Computed values

When amorphous 70SiO2·30SrO is calculated with DFT-r2SCAN (remark: a learned potential made the glass), the formation energy is -3.044 eV/atom.
When amorphous 55.3SiO2·27.1MgO·11.8La2O3·5.9Al2O3 is calculated with DFT-r2SCAN (remark: a learned potential made the glass), the formation energy is -3.134 eV/atom.
When amorphous 68.4SiO2·31.6Al2O3 is calculated with DFT-r2SCAN (remark: a learned potential made the glass), the formation energy is -2.988 eV/atom.
When a-Ge23As19Te58 is calculated with r2SCAN+D3 (remark: a learned potential made the glass), the formation energy is 0.0748 eV/atom.